Calculated properties

A N interstitial in amorphous indium-gallium-zinc-oxygen (14.3 at.% In, 14.3 at.% Ga, 14.3 at.% Zn and 57.1 at.% O) (site-averaged, EF at the VBM, chemical potential referenced to molecular N2) was studied in DFT (r2SCAN) (remark: the same calculation in HSE06 failed its lab check; a learned potential made the glass), where its formation energy for q = +1 equals 2.05 eV, its formation energy for q = 0 equals 3.08 eV, its formation energy for q = -1 equals 4.56 eV, its formation energy for q = -2 equals 7.14 eV and its formation energy for q = -3 equals 9.08 eV. Within DFT (r2SCAN), Pb at the Ti position in a-O66.67Ti33.33 (site average, E_F − E_V = 0, elemental references: fcc Pb, omega-phase Ti) (remark: the same calculation in HSE06 failed its lab check; a learned potential made the glass) is found to have a formation energy for q = +1 of 7.22 eV, a formation energy for q = 0 of 7.70 eV, a formation energy for q = -1 of 9.64 eV and a formation energy for q = -2 of 10.56 eV. Within DFT (r2SCAN), Mo at the Si position in a-N40O20Si40 (site-averaged value, E_F = E_v, elemental references Mo (bcc, A2) and Si) (remark: the same calculation in HSE06 failed its lab check in oxides; a learned potential made the glass) is found to have a formation energy for q = +2 of 3.65 eV, a formation energy for q = +1 of 3.43 eV, a formation energy for q = 0 of 4.52 eV and a formation energy for q = -1 of 7.17 eV. P at the O position in a-Al18.18O63.64Zr18.18 (averaged across sites, E_F - E_VBM = 0 eV, reservoirs: black phosphorus and O2 molecules) was studied in DFT (r2SCAN) (remark: the same calculation in HSE06 failed its lab check; a learned potential made the glass), where its formation energy for q = +1 equals 4.36 eV, its formation energy for q = 0 equals 7.38 eV and its formation energy for q = -1 equals 9.50 eV.